Simulation summary

Formula; Case; Method; Atomic spin population (Voronoi partitioning) [electrons]
m-HfO2; nearest-neighbor W_Hf–La_Hf pair, charge 0, spin 1/2, about C1 symmetry, nucleus: La with 7 O at 2.25 to 2.44 Å, part of the defect, 3.36 Å from the atom with the most spin; r2SCAN on HSE06 geometries; 0.001